| Formula | Case | Functional | Remark | ⁶⁷Zn quadrupole coupling constant (C_Q) [MHz] | Electric-field-gradient (EFG) asymmetry η |
|---|---|---|---|---|---|
| a-InGaZnO₄ (low density, 5.24 g/cc) | Zn atom (bonded to 5 O; 3.36 Å from the defect) at interstitial H (charge -1; as a hydroxyl; nearest metals Zn at 2.5 Å, In at 2.7 Å, In at 2.7 Å, Zn at 3.1 Å and In at 3.3 Å) | DFT (r2SCAN) | such values missed their lab check; a learned potential made the glass; it may ionize in a larger cell; metals trap two of the electrons, and in HSE06 such forms are almost never as stable as charge +1; includes a lasting rearrangement of the glass | -15.3 | 0.29 |